Simulation summary

| compound | case | theory | remark | ionization energy [eV] |
|---|---|---|---|---|
| SeTeW | two-dimensional (2D) nanosheet, untwisted bilayer, Te facing a hollow of the other layer | rVV10 | doubtful | 5.43 |
| indium(II) sulfide | two-dimensional (2D) nanosheet, parallel bilayer, S-on-S stacking | HSE06@PBE | - | 6.69 |